formula  case  functional  remark  0 K thermochemical threshold energy [eV]
gas-phase ion-pair formation e⁻ + Sn(O)Me2 → SnMe2⁺ + O⁻ + e⁻  -  ωB97M-V//ωB97X-D3(BJ)  not checked against measurements; unsure, as CCSD(T) disagrees  9.74
the gas-phase ion-pair formation e⁻ + SiH3(NEt2) → SiH3⁻ + NEt2⁺ (rearranged) + e⁻  -  ωB97M-V//ωB97X-D3(BJ)  not checked against measurements  7.43
the gas-phase dissociative ionization e⁻ + RuCl2(OH) → RuCl(OH)⁺ + Cl + 2 e⁻  -  ωB97M-V//ωB97X-D3(BJ)  not checked against measurements; a ground state's spin is unsure  11.77
gas-phase dissociative ionization e⁻ + SiMe(OMe)3 → Si(OMe)3⁺ + CH3 + 2 e⁻  -  ωB97M-V//ωB97X-D3(BJ)  not checked against measurements  10.19
the gas-phase dissociative electron attachment e⁻ + GeH2Et → GeHEt + H⁻  -  ωB97M-V//ωB97X-D3(BJ)  not checked against measurements  1.55
gas-phase dissociative electron attachment e⁻ + Et2O → CH3CH2OCH2CH2 + H⁻  parent molecule: diethyl ether  r²SCAN-D4//ωB97X-D3(BJ)  not checked against measurements  3.42
the gas-phase dissociative ionization e⁻ + CoF2(OH) → CoF2⁺ + OH + 2 e⁻  -  r²SCAN-D4//ωB97X-D3(BJ)  not checked against measurements  13.24
gas-phase dissociative electron attachment e⁻ + RuCpEt(CO) → RuEt(CO)⁻ + Cp  -  B2GP-PLYP-D3(BJ)//ωB97X-D3(BJ)  not checked against measurements; a ground state's spin is unsure  3.13
gas-phase electron-impact dissociative ionization e + C7F8 → C6F5⁺ + CF3 + 2e  parent molecule: octafluorotoluene  ωB97M-V//ωB97X-D3(BJ)  a ground state's spin is unsure; spin-contaminated  14.33
gas-phase ion-pair formation e⁻ + SnMe3(OiPr) → SnMe2(OiPr)⁺ + CH3⁻ + e⁻  -  r²SCAN-D4//ωB97X-D3(BJ)  not checked against measurements  9.21
WCl⁻ + H dissociation channel of electron attachment to an isolated WHCl molecule  -  B2GP-PLYP-D3(BJ)//ωB97X-D3(BJ)  not checked against measurements  1.42
gas-phase ion-pair formation e⁻ + Hf(MeCp) → Hf⁺ + MeCp⁻ + e⁻  -  ωB97M-V//ωB97X-D3(BJ)  not checked against measurements; spin-contaminated; an atom's spin-orbit lowering may be too small  9.00
WF2Cl2⁻ + Cl dissociation channel of electron attachment to an isolated WF2Cl3 molecule  -  CCSD(T)//ωB97X-D3(BJ)  not checked against measurements  0.66
gas-phase ion-pair process e⁻ + InCl2(NH2) → InCl2⁺ + NH2⁻ + e⁻  -  ωB97M-V//ωB97X-D3(BJ)  not checked against measurements  10.37
electron-impact dissociative attachment of LaFCl2 gas forming LaFCl and Cl⁻  -  B2GP-PLYP-D3(BJ)//ωB97X-D3(BJ)  not checked against measurements  1.77
electron-impact dissociative attachment of InCl3(AsH3) gas forming InCl2(AsH3) and Cl⁻  -  CCSD(T)//ωB97X-D3(BJ)  not checked against measurements  0.39
electron-impact dissociative attachment of CF3CHF gas forming CF3CH and F⁻  parent molecule: 1,2,2,2-tetrafluoroethyl radical  r²SCAN-D4//ωB97X-D3(BJ)  not checked against measurements  1.82
gas-phase dissociative electron attachment e⁻ + YMeCl2 → YCl2⁻ + CH3  -  PBE0-D3(BJ)//ωB97X-D3(BJ)  not checked against measurements  1.46
gas-phase ion-pair process e⁻ + Ta(SH)5 → Ta(SH)4⁺ + SH⁻ + e⁻  -  PBE0-D3(BJ)//ωB97X-D3(BJ)  not checked against measurements  7.19
the gas-phase dissociative ionization e⁻ + Hthd → thd + H⁺ + 2 e⁻  parent molecule: 2,2,6,6-tetramethyl-3,5-heptanedione (enol), thd: the neutral radical of the 2,2,6,6-tetramethyl-3,5-heptanedionato ligand  r²SCAN-D4//ωB97X-D3(BJ)  -  17.67
gas-phase electron-impact dissociative ionization e + Nb(SH)3 → Nb(SH)2⁺ + SH + 2e  -  ωB97M-V//ωB97X-D3(BJ)  not checked against measurements; the neutral has a lower form  10.86
the gas-phase dissociative electron attachment e⁻ + MoS2 → MoS + S⁻  -  ωB97M-V//ωB97X-D3(BJ)  not checked against measurements  2.36
process e⁻ + Ni(CO)2(OH2) → Ni(CO)(OH2)⁻ + CO (DEA, gas phase)  -  r²SCAN-D4//ωB97X-D3(BJ)  not checked against measurements  1.22
gas-phase DI channel e⁻ + MoHCl → 2e⁻ + MoCl⁺ + H  -  ωB97M-V//ωB97X-D3(BJ)  not checked against measurements  10.47
the gas-phase dissociative ionization e⁻ + TaClBr3 → TaBr3 + Cl⁺ + 2 e⁻  -  PBE0-D3(BJ)//ωB97X-D3(BJ)  not checked against measurements; a ground state's spin is unsure  17.46
electron-impact dissociative attachment of CH3CF2CH3 gas forming CH3CFCH3 and F⁻  parent molecule: 2,2-difluoropropane  r²SCAN-D4//ωB97X-D3(BJ)  not checked against measurements  1.74
gas-phase dissociative ionization e⁻ + WO(OMe)2 → WO(OMe)⁺ + OCH3 + 2 e⁻  -  PBE0-D3(BJ)//ωB97X-D3(BJ)  not checked against measurements; a ground state's spin is unsure  12.36
gas-phase ion-pair dissociation e⁻ + CH3CCl3 → CCl3CH2⁺ (rearranged) + H⁻ + e⁻  parent molecule: 1,1,1-trichloroethane  CCSD(T)//ωB97X-D3(BJ)  not checked against measurements  11.33
gas-phase dissociative electron attachment e⁻ + Ir(thd)(CO) → Ir(CO) + thd⁻  thd: 2,2,6,6-tetramethyl-3,5-heptanedionato  r²SCAN-D4//ωB97X-D3(BJ)  not checked against measurements  1.03
the gas-phase dissociative ionization e⁻ + RuO(OH) → RuO + OH⁺ + 2 e⁻  -  ωB97M-V//ωB97X-D3(BJ)  not checked against measurements; a ground state's spin is unsure  16.85
gas-phase dissociative ionization e⁻ + GeH2(NMe2)2 → GeH2(NMe2) + NMe2⁺ + 2 e⁻  -  ωB97M-V//ωB97X-D3(BJ)  not checked against measurements; a ground state's spin is unsure; the ion is taken intact, though it has a lower isomer  11.79
gas-phase dissociative ionization e⁻ + Si(NH2)(OMe) → Si(NH2) + OCH3⁺ (rearranged) + 2 e⁻  -  PBE0-D3(BJ)//ωB97X-D3(BJ)  not checked against measurements  11.72